Q: What does r2SCAN+rVV10 give for the tetragonal W₅Si₃(101)/trigonal AlPO₄(101̄0) interface?
A: The shortest interatomic distance across the interface is 1.88 Å.